DFT results

Compound  Case  Theory  Remark  Result
dissociation of an isolated AsHF2 molecule into AsHF and F⁻ upon capture of a free electron  -  CCSD(T)//ωB97X-D3(BJ)  not checked against measurements  reaction threshold energy from thermochemistry at 0 K 1.32 eV
amorphous SiO2 with 4.1 OH/nm²  reaction MoOF4 → MoOF3* + F* at a full inhibitor layer of (dimethylamino)trimethylsilane (bound by SiMe3(NMe2) + H* → SiC3H9* + C2H7N; 2.8 per nm²), at a gas pressure of 10 Pa, in a 1.45 nm² simulation cell  transition-state theory on HSE06-D3(BJ)//r²SCAN+rVV10  not checked against measurements; a product has no bond to the surface, and might desorb; an unconfirmed saddle; one patch of a glass that a learned potential made; the product can fall back, so it assumes a further step that takes 1 s; the slab has a lower form; with estimated vibrations  log₁₀ of the net reaction rate per surface site (s⁻¹) at 250 °C, side reactions ignored -8.7; log₁₀ of the net reaction rate per surface site (s⁻¹) at 400 °C, side reactions ignored -9.3; log₁₀ of the net reaction rate per surface site (s⁻¹) at 550 °C, side reactions ignored -10.1
Mo/N-terminated β-Mo2N(001) with adsorbed Mo(HCl)(NH)Cl  -  optB88-vdW//rev-vdW-DF2  the same calculation in rev-vdW-DF2 missed its lab check; some starts fell apart, so it may be short-lived  formation energy w.r.t. Mo(s) + HCl(g) + NH3(g) + H2(g) -2.28 eV
a-Ga-Zn-O (cation ratio Ga:Zn = 1:5)  Zn atom (neighbours O at 1.97, 1.98, 2.01 and 2.04 Å; H at 1.82 Å; nearest metal Zn at 2.82 Å; 1.82 Å from the defect) at interstitial H (charge 0; as H on metal; nearest metals Zn at 1.8 Å, Zn at 1.8 Å, Zn at 2.7 Å, Zn at 2.9 Å and Zn at 2.9 Å)  HSE06 on r²SCAN geometries  a learned potential made the glass; the isotropic part lacks core polarization; this form is never the stable one in HSE06  ⁶⁷Zn isotropic hyperfine parameter A_iso -52.3 MHz; smallest-magnitude principal value of the ⁶⁷Zn hyperfine tensor -38.1 MHz; intermediate-magnitude principal component of the zinc-67 hyperfine interaction -51.8 MHz; principal value of A(⁶⁷Zn) with the largest magnitude -67.0 MHz
hydroxylated monoclinic HfO2(001) surface (7.6 bridging OH/nm²)  O atom (in C2H3O2; bonded to C, and to Hf of the surface) of reacted acetic acid (split into C2H3O2 (on Hf) and H (on O)), 0.95 nm⁻² coverage  HSE06 ΔSCF on r²SCAN+rVV10 geometries  its lab check passed, but had no case like this; other products may be lower  O 1s BE (vs. E_vac of the adsorbate-free surface, one-point calibration to experiment) 536.75 eV; binding energy offset of the oxygen 1s photoemission peak from the substrate's own peak 1.44 eV
amorphous InGaZnO4  In atom (bonded to 5 O; to 4 O without the defect; 3.03 Å from the defect) at an O vacancy holding two H (charge +2; as one H on metal and a hydroxyl; the missing O was bonded to 2 In and 1 Ga; nearest metals Ga at 1.8 Å, In at 2.1 Å, In at 3.0 Å, Ga at 3.7 Å and Ga at 3.7 Å)  r2SCAN  not checked against measurements; a learned potential made the glass; without the cell's charged background, about 0.2 eV higher per unit of positive charge; with the core hole its sign may differ  initial-state In 1s core-level binding energy shift relative to the In average in the defect-free film 0.10 eV; In 1s BE shift (initial state only, same atom, defective minus pristine) 0.25 eV
benzene adsorbed on bare θ-TaN(0001), ending in Ta  intact molecule, surface coverage 1.12 nm^-2  r²SCAN+rVV10  the surface is metastable, as it has a lower form  energy cost of deforming the surface to its adsorbed geometry 0.23 eV; ΔE_def of the adsorbate 5.96 eV; E_int between the deformed adsorbate and surface -10.18 eV; nonlocal dispersion contribution to the adsorption energy -0.77 eV
CH3CHCH2(ads) → CH2CHCH2(ads) + H(ads) on Si-terminated NiSi2(111)  -  RPBE//rev-vdW-DF2  not checked against measurements  surface reaction energy ΔE, each adsorbate in its own cell 0.24 eV
Ru(0001)-(2×2) with 0.25 ML of O in hcp sites  Cl atom (bonded to Si, and to Ru of the surface) of intact adsorbed SiCl2, 0.99 nm⁻² coverage  PBEsol ΔSCF on r²SCAN+rVV10 geometries  its lab check passed, but had no case like this; a bond of the surface opens  Cl 2p3/2 binding energy (referenced to the Fermi level, calibrated to one measured line) 198.80 eV
clean copper (111) surface  reaction [C2H3O2]* + MoO2Cl2 → Cl* + [C2H3O2]MoO2Cl* at a full inhibitor layer of acetic acid (bound by AcOH → C2H3O2* + ½ H2; 6.7 per nm²), at a gas pressure of 10 Pa, in a 1.48 nm² simulation cell  transition-state theory on optB88-vdW//r²SCAN+rVV10  not checked against measurements; from a constrained structure, not a true saddle; the product can fall back, so it assumes a further step that takes 1 s; the top may be a constrained point on the way into the layer; with estimated vibrations  log₁₀ of the net reaction rate per surface site (s⁻¹) at 250 °C, side reactions ignored -8.7; log₁₀ of the net reaction rate per surface site (s⁻¹) at 400 °C, side reactions ignored -9.6; log₁₀ of the net reaction rate per surface site (s⁻¹) at 550 °C, side reactions ignored -10.1
Al0.75Sc0.25N with 8.33% cation-site Y doping in the layered-hexagonal (h-BN-type) phase, layers held planar  in-plane cell vectors of the wurtzite phase's (0001) plane scaled by +2% biaxial strain, one special quasi-random Al32Sc12Y4N48 cell  PBEsol  not checked against measurements  a lattice parameter 3.356 Å; unit-cell edge c 4.447 Å
gas-phase dissociative electron attachment e⁻ + HfF4(NMe3) → HfF3(NMe3) + F⁻  -  PBE0-D3(BJ)//ωB97X-D3(BJ)  not checked against measurements  reaction threshold energy from thermochemistry at 0 K 3.64 eV
reaction MoCl4(NH2)(g) → MoCl4(g) + NH2(g)  -  CCSD(T)//ωB97X-D3(BJ)  not checked against measurements; some of this molecule's thresholds have a large triples correction  bond cleavage energy at 0 K 2.25 eV
amorphous 5:1:3 indium-gallium-zinc oxide  In atom (bonded to 6 O at 2.09 to 2.24 Å), no defects, quench #3  r²SCAN with semicore states  such values missed their lab check, which had only other elements; a learned potential made the glass  ¹¹⁵In quadrupolar coupling constant C_Q 160 MHz
gaseous pyrimidine  -  ωB97M-V//ωB97X-D3(BJ)  not checked against measurements  first adiabatic ionization energy (cation relaxes to a rearranged structure) 9.33 eV
InCl(NH2) + Cl channel of gas-phase InCl2(NH2) dissociation  -  CCSD(T)//ωB97X-D3(BJ)  not checked against measurements  bond cleavage energy at 0 K 3.85 eV